Computed values

Task: estimate the DFT-HSE06 result for the $\mathrm{Hg_{Ge}}$ defect in diamond-cubic Ge [Fd$\bar{3}$m, cubic] (at the measured lattice, charge -1, spin 1/2, about Cs symmetry, nucleus: Ge with 4 Ge at 2.45 Å, 3.94 Å from the atom with the most spin, mean of 2 alike) (remark: probably depends on the cell's size; sensitive to the k-mesh; the isotropic part lacks core polarization).
Answer: ⁷³Ge principal hyperfine coupling constant of smallest magnitude -3.23 MHz, intermediate-magnitude principal value of the ⁷³Ge hyperfine tensor -3.43 MHz and principal component of A(⁷³Ge) with the largest absolute value -9.95 MHz